1. BaSc2Y in P4/mmm: DFT (r2SCAN) calculated band gap 0.0 eV